Simulation summary

According to GGA-PBEsol, Mn3Ir (space group No. 139) ((001) plane strained biaxially by -1.2%) has a magnetic moment of 0.29 μB per atom.